Calculated properties

At the r²SCAN level, an extra Cl atom in amorphous W4N (mean over cells, without zero-point energy) (remark: not checked against measurements; a most stable site has a host atom moved to another place, and a lower one may have been missed; an unconverged hop may be higher; for H in metallic glasses such barriers are mostly above the measured ones; a learned potential made the glass) shows an activation energy of the diffusion coefficient of 3.19 eV.
At the rev-vdW-DF2 level, the reaction HCOOH* → COOH* + H* on Rh(111) precovered with 1.3 acac per nm² (1.57 nm² cell, acac: acetylacetonate) (remark: this method missed its lab check on clean surfaces' barriers) shows a barrier height from the adsorbed reactant to the transition state of 0.49 eV and an activation energy of the reverse reaction from the separately adsorbed products of 1.21 eV.
According to r2SCAN ΔSCF on r2SCAN+rVV10 geometries, an F atom (bonded to 3 In of the surface) of reacted MoF6 (split into F5MoO (with O from the slab, on In) and F (on In)) on bare (111) surface of cubic bixbyite In2O3 (coverage 0.56 per nm²) (remark: its lab check passed, but had no case like this; other products may be lower) has a BE(F 1s) relative to E_vac of the surface prior to adsorption (single-line experimental calibration) of 689.65 eV.
At the PBEsol on HSE06 geometries level, N on O's site next to Sn on Hf's site in monoclinic HfO2 in P21/c (charge 0, spin 1/2, on the O site with 3 Hf at a mean 2.08 Å, about C1 symmetry, nucleus: Sn with 5 O at 2.03 to 2.15 Å and 1 N at 2.06 Å, part of the defect, 2.06 Å from the atom with the most spin) (remark: this charge is never the stable one) shows a ∫(ρ↑ − ρ↓) dV over the atom's Voronoi cell of -0.002 electrons.
According to r2SCAN+rVV10, the etch step (*O)SiF3 + H(g) → *OH + SiF3(g) (H• breaking the last Si-O back bond, from the O side; once the site has reacted with 2 HF) on a-SiO2 (4.1 OH/nm²) (at a site with one Si that starts bonded to F at 1.56, F at 1.57, F at 1.57 and O at 1.60 Å, whose 1.60 Å bond breaks, 1.45 nm² cell) (remark: not checked against measurements; one patch of a glass that a learned potential made; one site of one small amorphous model; the surface is metastable, as it has a lower form) has a ΔE_ads prior to reaction (< 0 when bound) of -0.09 eV and an overall reaction energy (isolated reactants to isolated products) of 0.82 eV.
According to HSE06, substitutional N on the O site near the interface of Al2O3 on Al0.25Ga0.75N(0001) (1.7 Å into the amorphous Al2O3 from interface 2, the N face, (000-1), of Al0.25Ga0.75N against Al2O3, at a site bonded to 3 Al) (remark: one site in one model; the defect moves or rebonds away from this site; this method missed its lab check; includes rebonding) has a vertical charge transition level above the Al0.25Ga0.75N VBM (charge 0 → -1) of 2.77 eV, a reorganisation energy released in charge state -1 after vertical charge transition from 0 of 1.42 eV, a vertical charge transition level above the Al0.25Ga0.75N VBM (charge -1 → 0) of 0.62 eV, a reorganisation energy released in charge state 0 after vertical charge transition from -1 of 0.72 eV and a mass-weighted distortion ΔQ (0/-1) of 2.5 amu^½ Å.
According to r²SCAN, an O atom (neighbours Zn at 2.05 Å (which has 4 O), In at 2.09 Å (5 O), In at 2.22 Å (6 O), In at 2.22 Å (6 O); 3.5 Å from the defect) at an O vacancy holding one H (charge -1; as H on metal; the missing O was bonded to 2 In and 1 Zn; nearest metals In at 1.4 Å, In at 2.0 Å, Zn at 3.1 Å, Zn at 3.2 Å and In at 3.7 Å) in amorphous indium zinc oxide with an atomic In:Zn ratio of 2:1 (remark: such values missed their lab check; a learned potential made the glass; metals trap two of the electrons, and in HSE06 such forms are almost never as stable as charge +1; includes a lasting rearrangement of the glass) has a ¹⁷O NMR quadrupolar coupling parameter C_Q of -2.33 MHz and an EFG asymmetry parameter η of 0.69.
According to RPA@r2SCAN on r2SCAN+rVV10 geometries, zinc blende ZnS (stress-free) (remark: not checked against measurements) has an energy relative to the wurtzite phase of -2.8 meV per formula unit.
At the DLPNO-CCSD(T)/CBS//B3LYP-D4 plus ωB97M-V/SMD solvation level, Si(OH)3–CH3 + H3O⁺(aq) (Si–C acid hydrolysis, low-k OSG cluster model) (1 further explicit water, etchant at 1 mol/L, dissociative path) (remark: this method missed its lab check; with so few waters the barrier may be far off) shows an overall free-energy barrier ΔG‡ (25 °C, largest climb from the reactants or any earlier minimum) of 164.6 kJ mol⁻¹ and a log10(k_Eyring/s⁻¹) per bond at 25 °C with 1 mol/L etchant of -16.0.
At the r²SCAN level, oxygen interstitial close to the amorphous HfO2/amorphous InGa3Zn2O8 interface (2.5 Å into the amorphous HfO2 from interface 1, bonded to 2 Hf + 1 O at charge +2, bonded to 3 Hf + 1 Zn at charge -2) (remark: one site in one model; includes a wider rearrangement of the stack; the defect moves or rebonds away from this site; the same calculation in HSE06 missed its lab check) shows an effective U for charge state -1 of -0.41 eV.
According to HSE06-D3(BJ)//r2SCAN+rVV10, the reaction GaH(g) + H* → GaH2* (insertion in a surface bond) at a surface N atom on H-terminated AlN(000-1) (H on three top atoms in four, 1.00 nm² cell) (remark: not checked against measurements) has a forward reaction barrier from the adsorbed state of 1.41 eV, an apparent barrier referenced to separated reactants of -0.22 eV and an Ea,rev of 1.58 eV.
According to r²SCAN, migration of zirconium in the plane of the coincidence interface between Ir(111) and the Ti-terminated (111) face of TiN (matched at 16:13 surface cells, rotated by 13.9°, TiN strained by 0.8% and 0.8%) (remark: this method missed its lab check; an idealized interface) has an energy of substitutional Zr relative to the lowest-energy Zr configuration there of 0.00 eV.